DFT results

formula, space group, system, theory, result
Mg2ZrTiO6, P4/mmm, -, SevenNet-0 (machine-learned potential), elastic stiffness constant C44 37.04 GPa; Poisson's ratio (Voigt–Reuss–Hill average) 0.348; longitudinal sound speed in the polycrystalline material 8.264 km/s; transverse acoustic velocity vT in polycrystalline form 3.986 km/s; Debye temperature ΘD from the average sound velocity 571.8 K
Ag3Cu3In2, Pm, -, PET-OMAD-S (machine-learned potential), Voigt–Reuss–Hill shear modulus 27.58 GPa; polycrystalline Young's modulus (Hill) 76.09 GPa
CdZn3SO3, Pm, -0.75% biaxial strain in the (001) plane, PBEsol, "energy difference ΔE with respect to the unstrained lattice 0.590 meV per atom; average in-plane normal stress (+ tensile, − compressive) -0.844 GPa"
Co5Ag2Cu, P3m1, -, LDA (VWN), D(E) averaged from about 0.2 eV below to about 0.2 eV above EF 0.895 states/eV per atom; spin polarization near the Fermi level -60.97 %; maximum atom-resolved spin moment 1.645 Bohr magnetons